Simulation summary

MnNi (R-3m, rhombohedral), (10-10) facet, 3.5 Å film; r²SCAN (remark: doubtful); work function: 4.65 eV
Hf2N2ClBr (R3m, rhombohedral), two-dimensional structure, 2 layers; PBE+D3(BJ); calculated bandgap energy: 1.90 eV
GaN (Cmc2_1, orthorhombic), Zn-for-Ga substitution (ZnGa), under -1.2% of biaxial strain in the (11-20) plane, 1 in 16; GGA-PBEsol (remark: doubtful); total spin moment per cell: 0.170 Bohr magnetons; max. atomic spin moment ms: 0.019 Bohr magnetons
Ga3Al3P5As (P1), neutral Al vacancy (next to 1 As and 3 P), 24-atom cell, from the pure elements; MACE-MPA-0 (machine-learned potential); formation enthalpy: 3.57 eV
SiO2, (0001) surface slab, about 9 Å thick; PBE0@PBE; conduction band minimum below the vacuum level: 3.90 eV
fluorite-type NiSi2, Ge-for-Si substitution (GeSi), 1 in 16; LDA; mean density of states in a window of roughly ±0.4 eV centred on EF: 0.287 states/eV per atom
Co2HfSi2 (I4/mmm); GGA-PBE; mean density of states in a window of roughly ±0.4 eV centred on EF: 0.570 states/eV per atom
CSi3 (P3m1, trigonal), Al-for-C substitution (AlC) (site 1 of 2), 1 in 8; GGA-PBE; substitution energy E_sub: 1.41 eV
pyrite-type PdSe2, (010) facet, 12.5 Å film; optB86b-vdW (remark: doubtful: it includes the strain energy of another functional's geometry); surface energy per unit area: 0.55 J m-2
Sc4C3 (R-3m); PBEsol0; calculated largest gap near EF: 1.521 eV; calculated energy separation between the highest filled and lowest empty states: 1.521 eV
K8TiPbO8 (P1); MACE-MPA-0 (machine-learned potential); formation energy per atom: -1.80 eV per atom
AgSbBr4 (P2/m, monoclinic), two-dimensional structure, 1 layer; PBE+D3(BJ) (remark: doubtful); hole effective mass mh* harmonically averaged over directions: 1.111 m_e
NiB, (001) film, about 9 Å thick, with Al for the outermost B; LDA; mean density of states in a window of roughly ±0.2 eV centred on EF: 0.427 states/eV per atom
rutile CrO2 (P4_2/mnm, tetragonal), (100) facet, 8.8 Å film; GGA-PBEsol; mean density of states in a window of roughly ±0.2 eV centred on EF: 0.362 states/eV per atom; spin polarization around the Fermi energy: 100 %; max. atomic spin moment ms: 1.740 Bohr magnetons
Co6Pd (C2/m), (100) surface, 12.6 Å film; GGA-PBE; surface energy per unit area: 2.12 J m-2
Nb2TaN3 (P-6m2, hexagonal); GGA-PBE; mean density of states in a window of roughly ±0.4 eV centred on EF: 0.108 states/eV per atom
InGa2Al2AsSb4 (C2); GGA-PBEsol; calculated bandgap energy: 0.28 eV
MnTiSr2O6 (P4/mmm, tetragonal); LDA (remark: not the ground state); total magnetic moment per atom: 0.30 Bohr magnetons per atom
hcp Ti, (10-10) facet, 5.1 Å film; GGA-PBEsol (remark: doubtful: it includes the strain energy of another functional's geometry); surface energy per unit area: 2.18 J m-2 [expt.: Ti (P63/mmc): mean surface energy = 1.7 J/m²]
NbCrO4 (I-4m2, tetragonal), (100) facet, 7.7 Å film; LDA (remark: doubtful: it includes the strain energy of another functional's geometry); surface energy per unit area: 1.04 J m-2
PtNiSi2 (Pmc21); GGA-PBEsol; cell volume per atom: 13.3 Å³ per atom
YNi2Si2 (I4/mmm), (100) surface, 5.9 Å film; GGA-PBEsol; calculated bandgap energy: 0.00 eV
Sb2OS2 (C2/m), sheet, 2 layers; optB88-vdW; electron band mass: 0.97 m_e
Bi8PdPt3 (R-3, rhombohedral); GGA-PBE; mean density of states in a window of roughly ±0.4 eV centred on EF: 0.426 states/eV per atom
zinc-blende GaP (F-43m), neutral Ga vacancy, 32-atom cell, Ga-rich; GGA-PBEsol; formation enthalpy: 4.39 eV
Zn2AsBr (R3m, rhombohedral), (11-20) facet, 4.1 Å film; LDA; surface energy per unit area: 0.30 J m-2
γ-AlLiO2, Ga-for-Al substitution (GaAl), 1 in 8; WC; calculated largest gap near EF: 4.388 eV; calculated energy separation between the highest filled and lowest empty states: 4.388 eV
HfSiC2 (R3m, rhombohedral), Nb-for-Hf substitution (NbHf), under +2.25% of biaxial strain in the (0001) plane (on the ordered crystal's own axes), 1 in 7; LDA (remark: doubtful: it includes the strain energy of another functional's geometry); substitution energy E_sub: 0.84 eV
NbTaAs4 (Cm, monoclinic); GGA-PBEsol; incompressibility: 143 GPa
Cd3Pb3Se2STe3 (Cm, monoclinic); SevenNet-0 (machine-learned potential); vt (polycrystal): 1.411 km/s; elastic-constant Debye temperature TD: 154.6 K
ZnHgCdTe3 (Imm2, orthorhombic), (010) facet, 4.6 Å film; HSE06@PBE; calculated bandgap energy: 2.26 eV
Ni2CeSiGe (I4mm, tetragonal), (100) facet, 4.1 Å film; GGA-PBE; work function: 3.85 eV